Calculated properties

Q: What does ωB97M-V//ωB97X-D3(BJ) give for the gas-phase ligand exchange Rh(C2H4)2(acac) + Si2H6 → RhH(C2H4)2 + CH3C(O)CHC(CH3)OSiH2SiH3 (acac: acetylacetonate) (remark: not checked against measurements)?
A: The Δ_rH(298 K) is 96.7 kJ/mol, the free enthalpy of reaction Δ_rG at 100 °C and 1 bar is 80.2 kJ/mol, the free enthalpy of reaction Δ_rG at 200 °C and 1 bar is 75.9 kJ/mol, the free enthalpy of reaction Δ_rG at 300 °C and 1 bar is 71.6 kJ/mol and the free enthalpy of reaction Δ_rG at 400 °C and 1 bar is 67.4 kJ/mol.

Q: What does ωB97M-V//ωB97X-D3(BJ) give for the gas-phase ligand metathesis Zr(N(CH3)2)4 + BH3 → ZrH(N(CH3)2)3 + BH2N(CH3)2 (remark: not checked against measurements)?
A: The Δ_rH(298 K) is -77.1 kJ/mol, the free enthalpy of reaction Δ_rG at 100 °C and 1 bar is -79.1 kJ/mol, the free enthalpy of reaction Δ_rG at 200 °C and 1 bar is -80.9 kJ/mol, the free enthalpy of reaction Δ_rG at 300 °C and 1 bar is -83.0 kJ/mol and the free enthalpy of reaction Δ_rG at 400 °C and 1 bar is -85.3 kJ/mol.

Q: What does PBE0-D3(BJ)//ωB97X-D3(BJ) give for the gas-phase reaction V(N(CH3)2)4 + HCOOH → V(N(CH3)2)3(HCOO) + HN(CH3)2 (remark: the same calculation in ωB97M-V missed its lab check on transition metals' reaction enthalpies)?
A: The Δ_rH(298 K) is -57.1 kJ/mol.

Task: estimate the PBE0-D3(BJ)//ωB97X-D3(BJ) result for the gas-phase oxidative addition NbHCp2 + H2O → NbH2Cp2(OH) (remark: the same calculation in ωB97M-V missed its lab check on transition metals' reaction enthalpies).
Answer: Δ_rH(298 K) -73.9 kJ/mol

Task: estimate the CCSD(T)//ωB97X-D3(BJ) result for the gas-phase ligand exchange SiH2ClCH3 + BH3 → SiH3Cl + BH2CH3 (remark: not checked against measurements).
Answer: Δ_rH(298 K) -1.9 kJ/mol

Q: What does PW6B95-D3(BJ)//ωB97X-D3(BJ) give for the oxidative addition reaction Ru(CO)4 + H2S → RuH(SH)(CO)4 in the gas phase (remark: the same calculation in ωB97M-V missed its lab check on transition metals' reaction enthalpies)?
A: The Δ_rH(298 K) is -103.8 kJ/mol.

Task: estimate the PBE0-D3(BJ)//ωB97X-D3(BJ) result for the gas-phase ligand exchange SiH2I2 + SiH2I2 → SiHI3 + SiH3I (remark: not checked against measurements).
Answer: Δ_rH(298 K) 0.8 kJ/mol

Task: estimate the ωB97M-V//ωB97X-D3(BJ) result for the gas-phase reaction Ti(CH3CH(CH3)O)4 + N2H4 → Ti(CH3CH(CH3)O)3(NH2NH) + CH3CH(CH3)OH (remark: this method missed its lab check on transition metals' reaction enthalpies).
Answer: Δ_rH(298 K) 44.4 kJ/mol, free enthalpy of reaction Δ_rG at 100 °C and 1 bar 39.5 kJ/mol, free enthalpy of reaction Δ_rG at 200 °C and 1 bar 36.7 kJ/mol, free enthalpy of reaction Δ_rG at 300 °C and 1 bar 33.7 kJ/mol and free enthalpy of reaction Δ_rG at 400 °C and 1 bar 30.3 kJ/mol

Q: What does ωB97M-V//ωB97X-D3(BJ) give for the ligand-exchange pathway from In(CH3)F2 + Al(CH3)3 to In(CH3)2F + Al(CH3)2F in the gas phase (remark: not checked against measurements)?
A: The Δ_rH(298 K) is -119.7 kJ/mol, the free enthalpy of reaction Δ_rG at 100 °C and 1 bar is -122.0 kJ/mol, the free enthalpy of reaction Δ_rG at 200 °C and 1 bar is -122.6 kJ/mol, the free enthalpy of reaction Δ_rG at 300 °C and 1 bar is -123.2 kJ/mol and the free enthalpy of reaction Δ_rG at 400 °C and 1 bar is -123.8 kJ/mol.

Task: estimate the PW6B95-D3(BJ)//ωB97X-D3(BJ) result for the formation of W(SiBrF2)Br4 from WBr5 and SiF2 via gas-phase insertion (remark: the same calculation in ωB97M-V missed its lab check on transition metals' reaction enthalpies; strong spin-orbit coupling is left out; an atom bridges the metal and another atom in the product).
Answer: Δ_rH(298 K) -156.9 kJ/mol

Task: estimate the ωB97M-V//ωB97X-D3(BJ) result for the ligand-exchange pathway from SiH3OCH3 + AlH3 to SiH4 + AlH2(CH3O) in the gas phase (remark: not checked against measurements).
Answer: Δ_rH(298 K) -53.3 kJ/mol, free enthalpy of reaction Δ_rG at 100 °C and 1 bar -51.9 kJ/mol, free enthalpy of reaction Δ_rG at 200 °C and 1 bar -51.7 kJ/mol, free enthalpy of reaction Δ_rG at 300 °C and 1 bar -51.4 kJ/mol and free enthalpy of reaction Δ_rG at 400 °C and 1 bar -51.2 kJ/mol

Q: What does PW6B95-D3(BJ)//ωB97X-D3(BJ) give for the gas-phase abstraction Ir(acac)3 + CH3 → Ir(CH3C(O)CHC(CH2)O)(acac)2 + CH4 (acac: acetylacetonate) (remark: the same calculation in ωB97M-V missed its lab check on transition metals' reaction enthalpies)?
A: The Δ_rH(298 K) is -53.2 kJ/mol.

Q: What does CCSD(T)//ωB97X-D3(BJ) give for the gas-phase protolysis SiF(OH)3 + H2O → Si(OH)4 + HF?
A: The Δ_rH(298 K) is 39.0 kJ/mol.

Task: estimate the CCSD(T)//ωB97X-D3(BJ) result for the homogeneous gas reaction Nb(CH3)3Cl2 + NH2 → Nb(CH2)(CH3)2Cl2 + NH3 (abstraction route) (remark: the same calculation in ωB97M-V missed its lab check on transition metals' reaction enthalpies; a species has a lower, rearranged form).
Answer: Δ_rH(298 K) -40.3 kJ/mol

Q: What does r2SCAN-D4//ωB97X-D3(BJ) give for the protonolysis reaction TiH3F(g) + H2(g) → TiH4(g) + HF(g) (remark: the same calculation in ωB97M-V missed its lab check on transition metals' reaction enthalpies)?
A: The Δ_rH(298 K) is 250.5 kJ/mol.

Q: What does ωB97M-V//ωB97X-D3(BJ) give for the ligand-exchange pathway from VOCl3 + AlH(CH3)2 to VH(O)Cl2 + Al(CH3)2Cl in the gas phase (remark: not checked against measurements)?
A: The Δ_rH(298 K) is -53.2 kJ/mol, the free enthalpy of reaction Δ_rG at 100 °C and 1 bar is -58.8 kJ/mol, the free enthalpy of reaction Δ_rG at 200 °C and 1 bar is -60.3 kJ/mol, the free enthalpy of reaction Δ_rG at 300 °C and 1 bar is -61.7 kJ/mol and the free enthalpy of reaction Δ_rG at 400 °C and 1 bar is -63.1 kJ/mol.

Task: estimate the ωB97M-V//ωB97X-D3(BJ) result for the protolytic ligand substitution of ScBr3(g) with HN(CH3)2(g) that produces Sc(N(CH3)2)Br2(g) and releases HBr(g) (remark: this method missed its lab check on transition metals' reaction enthalpies).
Answer: Δ_rH(298 K) 75.4 kJ/mol, free enthalpy of reaction Δ_rG at 100 °C and 1 bar 80.6 kJ/mol, free enthalpy of reaction Δ_rG at 200 °C and 1 bar 82.0 kJ/mol, free enthalpy of reaction Δ_rG at 300 °C and 1 bar 83.3 kJ/mol and free enthalpy of reaction Δ_rG at 400 °C and 1 bar 84.5 kJ/mol

Task: estimate the PBE0-D3(BJ)//ωB97X-D3(BJ) result for the protonolysis reaction Nb(CH3)3Cl2(g) + HI(g) → Nb(CH3)2Cl2I(g) + CH4(g) (remark: the same calculation in ωB97M-V missed its lab check on transition metals' reaction enthalpies).
Answer: Δ_rH(298 K) -143.9 kJ/mol

Q: What does r2SCAN-D4//ωB97X-D3(BJ) give for the formation of Hf(SiF3)F3 from HfF4 and SiF2 via gas-phase insertion (remark: the same calculation in ωB97M-V missed its lab check on transition metals' reaction enthalpies; a species has a lower isomer)?
A: The Δ_rH(298 K) is -70.1 kJ/mol.

Q: What does r2SCAN-D4//ωB97X-D3(BJ) give for the gas-phase protolysis Si(CH3)3(N(CH3)2) + HBr → SiBr(CH3)3 + HN(CH3)2?
A: The Δ_rH(298 K) is -54.4 kJ/mol.

Task: estimate the PBE0-D3(BJ)//ωB97X-D3(BJ) result for the gas-phase addition MoO2(acac)2 + Si2H6 → MoO(SiH3O)(SiH3)(acac)2 (acac: acetylacetonate) (remark: not checked against measurements; a species has a lower, rearranged form).
Answer: Δ_rH(298 K) -29.9 kJ/mol

Q: What does ωB97M-V//ωB97X-D3(BJ) give for the gas-phase insertion SiBr4 + SiF2 → SiBr3SiBrF2?
A: The Δ_rH(298 K) is -123.3 kJ/mol, the free enthalpy of reaction Δ_rG at 100 °C and 1 bar is -65.2 kJ/mol, the free enthalpy of reaction Δ_rG at 200 °C and 1 bar is -48.6 kJ/mol, the free enthalpy of reaction Δ_rG at 300 °C and 1 bar is -32.1 kJ/mol and the free enthalpy of reaction Δ_rG at 400 °C and 1 bar is -15.7 kJ/mol.

Task: estimate the PBE0-D3(BJ)//ωB97X-D3(BJ) result for the gas-phase ligand exchange Mo(CH2CHCH2)Cp(CO)2 + Al(CH3)2Cl → MoCpCl(CO)2 + Al(CH2CHCH2)(CH3)2 (remark: not checked against measurements).
Answer: Δ_rH(298 K) 178.8 kJ/mol

Task: estimate the ωB97M-V//ωB97X-D3(BJ) result for the protonolysis reaction AlCl2F(g) + HF(g) → AlClF2(g) + HCl(g).
Answer: Δ_rH(298 K) -24.8 kJ/mol, free enthalpy of reaction Δ_rG at 100 °C and 1 bar -25.3 kJ/mol, free enthalpy of reaction Δ_rG at 200 °C and 1 bar -25.5 kJ/mol, free enthalpy of reaction Δ_rG at 300 °C and 1 bar -25.6 kJ/mol and free enthalpy of reaction Δ_rG at 400 °C and 1 bar -25.6 kJ/mol